Task: estimate the DFT (r2SCAN) result for Li2PbNpS4 (P2/m).
Answer: electron density-of-states effective mass 17 mₑ, Nc at 300 K 1.7e+21 cm^-3, energy distance to the next-lowest conduction band with the same spin orientation 0.00 eV, hole effective mass 0.91 mₑ, density-of-states mass md* for holes 1.8 mₑ and effective density of states at the valence band edge at 300 K 6.2e+19 cm^-3

Q: What does r2SCAN+rVV10 give for Na₂LaAcS₄ (P2/m)?
A: The electron density-of-states effective mass is 0.82 mₑ, the Nc at 300 K is 1.9e+19 cm^-3, the spacing of the two lowest CBs is 0.07 eV, the hole effective mass is 1.8 mₑ, the density-of-states mass md* for holes is 6.2 mₑ and the effective density of states at the valence band edge at 300 K is 3.9e+20 cm^-3.

Task: estimate the r2SCAN+rVV10 result for Mg(BC₄N₄)₂·2H₂O (I4̄2d).
Answer: electron density-of-states effective mass 6.4 mₑ, Nc at 300 K 4.1e+20 cm^-3, spacing of the two lowest CBs 0.00 eV, density-of-states mass md* for holes 43 mₑ, effective density of states at the valence band edge at 300 K 7e+21 cm^-3 and splitting of the top two valence bands 0.00 eV

Q: What does DFT (r2SCAN) give for LiLaZr₂N₄ (Cmcm)?
A: The electron density-of-states effective mass is 0.45 mₑ, the Nc at 300 K is 7.6e+18 cm^-3, the spacing of the two lowest CBs is 0.65 eV, the hole effective mass is 1.1 mₑ, the density-of-states mass md* for holes is 1.9 mₑ and the effective density of states at the valence band edge at 300 K is 6.8e+19 cm^-3.

Task: estimate the r2SCAN+rVV10 result for BaPrCuTe3 (Cmcm).
Answer: electron density-of-states effective mass 0.58 mₑ, Nc at 300 K 1.1e+19 cm^-3, spacing of the two lowest CBs 0.35 eV, hole effective mass 0.55 mₑ, density-of-states mass md* for holes 0.69 mₑ and effective density of states at the valence band edge at 300 K 1.4e+19 cm^-3

Task: estimate the DFT (r2SCAN) result for Ag2Pd(NO2)4 (P21/c).
Answer: electron density-of-states effective mass 6.2 mₑ, Nc at 300 K 3.9e+20 cm^-3, spacing of the two lowest CBs 0.00 eV, hole effective mass 5.8 mₑ, density-of-states mass md* for holes 7.1 mₑ and effective density of states at the valence band edge at 300 K 4.7e+20 cm^-3

Task: estimate the r2SCAN+rVV10 result for Er₂TeSe₂ (Immm).
Answer: electron density-of-states effective mass 0.48 mₑ, Nc at 300 K 8.2e+18 cm^-3, spacing of the two lowest CBs 0.91 eV, hole effective mass 0.46 mₑ, density-of-states mass md* for holes 0.74 mₑ and effective density of states at the valence band edge at 300 K 1.6e+19 cm^-3

Q: What does r2SCAN+U give for Cs2CrH4F10 (P21/c)?
A: The electron density-of-states effective mass is 24 mₑ, the Nc at 300 K is 2.9e+21 cm^-3, the energy distance to the next-lowest conduction band with the same spin orientation is 0.00 eV, the ΔE from CBM to opposite-spin CBM is 1.46 eV, the density-of-states mass md* for holes is 17 mₑ and the effective density of states at the valence band edge at 300 K is 1.8e+21 cm^-3.

Task: estimate the DFT (r2SCAN) result for AcMnO₂S (Cmcm).
Answer: electron density-of-states effective mass 7.8 mₑ, Nc at 300 K 5.5e+20 cm^-3, energy distance to the next-lowest conduction band with the same spin orientation 0.00 eV, hole effective mass 3.1 mₑ, density-of-states mass md* for holes 6.2 mₑ and effective density of states at the valence band edge at 300 K 3.9e+20 cm^-3

Q: What does DFT (r2SCAN) give for KB₃SeO₇ (P2₁/c)?
A: The electron density-of-states effective mass is 9.4 mₑ, the Nc at 300 K is 7.3e+20 cm^-3, the spacing of the two lowest CBs is 0.00 eV, the hole effective mass is 9.2 mₑ, the density-of-states mass md* for holes is 11 mₑ and the effective density of states at the valence band edge at 300 K is 8.6e+20 cm^-3.

Task: estimate the r2SCAN+U result for BiCrO3 (P21/c).
Answer: electron density-of-states effective mass 2.3 mₑ, Nc at 300 K 8.6e+19 cm^-3, energy distance to the next-lowest conduction band with the same spin orientation 0.38 eV, hole effective mass 2.4 mₑ, density-of-states mass md* for holes 2.5 mₑ and effective density of states at the valence band edge at 300 K 9.9e+19 cm^-3

Task: estimate the DFT (r2SCAN) result for LiAgTe (F-43m).
Answer: electron density-of-states effective mass 0.14 mₑ, Nc at 300 K 1.3e+18 cm^-3, spacing of the two lowest CBs 2.61 eV, hole effective mass 0.49 mₑ, density-of-states mass md* for holes 1.5 mₑ and effective density of states at the valence band edge at 300 K 4.6e+19 cm^-3

Q: What does r2SCAN+rVV10 give for C₁₁H₈BrN₃O₃ (P2₁)?
A: The electron density-of-states effective mass is 25 mₑ, the Nc at 300 K is 3.1e+21 cm^-3, the spacing of the two lowest CBs is 0.00 eV, the hole effective mass is 17 mₑ, the density-of-states mass md* for holes is 14 mₑ and the effective density of states at the valence band edge at 300 K is 1.3e+21 cm^-3.

Task: estimate the r2SCAN+rVV10 result for Cs₂CaCd₂Se₄ (C2/m).
Answer: electron density-of-states effective mass 0.26 mₑ, Nc at 300 K 3.3e+18 cm^-3, spacing of the two lowest CBs 0.82 eV, hole effective mass 0.99 mₑ, density-of-states mass md* for holes 1.6 mₑ and effective density of states at the valence band edge at 300 K 4.8e+19 cm^-3

Task: estimate the r2SCAN+rVV10 result for Ba₆OSe₃S₂ (C2/m).
Answer: electron density-of-states effective mass 0.62 mₑ, Nc at 300 K 1.2e+19 cm^-3, spacing of the two lowest CBs 0.51 eV, hole effective mass 1.0 mₑ, density-of-states mass md* for holes 1.7 mₑ and effective density of states at the valence band edge at 300 K 5.4e+19 cm^-3

Q: What does r2SCAN+U give for SrVF₅ (C2/c)?
A: The electron density-of-states effective mass is 21 mₑ, the Nc at 300 K is 2.4e+21 cm^-3, the energy distance to the next-lowest conduction band with the same spin orientation is 1.19 eV, the density-of-states mass md* for holes is 40 mₑ, the effective density of states at the valence band edge at 300 K is 6.4e+21 cm^-3 and the valence-band separation Ev1 − Ev2 within the VBM spin channel is 0.29 eV.

Q: What does r2SCAN+U give for AcMn2SnO6 (P1)?
A: The electron density-of-states effective mass is 7.5 mₑ, the Nc at 300 K is 5.1e+20 cm^-3, the energy distance to the next-lowest conduction band with the same spin orientation is 1.40 eV, the hole effective mass is 6.9 mₑ, the density-of-states mass md* for holes is 9.1 mₑ and the effective density of states at the valence band edge at 300 K is 6.9e+20 cm^-3.

Q: What does r2SCAN+rVV10 give for C14H10ClN3Pt (C2/c)?
A: The electron density-of-states effective mass is 6.8 mₑ, the Nc at 300 K is 4.4e+20 cm^-3, the spacing of the two lowest CBs is 0.00 eV, the hole effective mass is 8.0 mₑ, the density-of-states mass md* for holes is 10 mₑ and the effective density of states at the valence band edge at 300 K is 8e+20 cm^-3.

Task: estimate the DFT (r2SCAN) result for La₃AuO₆ (P2/m).
Answer: electron density-of-states effective mass 1.7 mₑ, Nc at 300 K 5.6e+19 cm^-3, spacing of the two lowest CBs 2.42 eV, hole effective mass 2.0 mₑ, density-of-states mass md* for holes 4.1 mₑ and effective density of states at the valence band edge at 300 K 2.1e+20 cm^-3

Q: What does r2SCAN+rVV10 give for KFe4HC13O13 (Cc)?
A: The electron density-of-states effective mass is 18 mₑ, the Nc at 300 K is 1.9e+21 cm^-3, the spacing of the two lowest CBs is 0.00 eV, the density-of-states mass md* for holes is 24 mₑ, the effective density of states at the valence band edge at 300 K is 3e+21 cm^-3 and the splitting of the top two valence bands is 0.00 eV.

Task: estimate the r2SCAN+rVV10 result for Au₃NbTe₂Se₂ (Cmm2).
Answer: electron density-of-states effective mass 0.52 mₑ, Nc at 300 K 9.3e+18 cm^-3, spacing of the two lowest CBs 0.46 eV, hole effective mass 0.39 mₑ, density-of-states mass md* for holes 0.42 mₑ and effective density of states at the valence band edge at 300 K 6.9e+18 cm^-3

Task: estimate the r2SCAN+U+rVV10 result for Tl₂CrCl₅ (P4/mmm).
Answer: electron density-of-states effective mass 4.7 mₑ, Nc at 300 K 2.5e+20 cm^-3, energy distance to the next-lowest conduction band with the same spin orientation 0.91 eV, hole effective mass 1.4 mₑ, density-of-states mass md* for holes 2.1 mₑ and effective density of states at the valence band edge at 300 K 7.6e+19 cm^-3

Q: What does r2SCAN+U give for Ca₂ZnFeSi₄O₁₂ (C2)?
A: The electron density-of-states effective mass is 0.43 mₑ, the Nc at 300 K is 7.1e+18 cm^-3, the energy distance to the next-lowest conduction band with the same spin orientation is 0.33 eV, the density-of-states mass md* for holes is 26 mₑ, the effective density of states at the valence band edge at 300 K is 3.3e+21 cm^-3 and the valence-band separation Ev1 − Ev2 within the VBM spin channel is 1.36 eV.

Q: What does DFT (r2SCAN) give for Li₃Ca₂TaSe₆ (C2/m)?
A: The electron density-of-states effective mass is 1.5 mₑ, the Nc at 300 K is 4.7e+19 cm^-3, the spacing of the two lowest CBs is 0.16 eV, the hole effective mass is 0.69 mₑ, the density-of-states mass md* for holes is 1.9 mₑ and the effective density of states at the valence band edge at 300 K is 6.7e+19 cm^-3.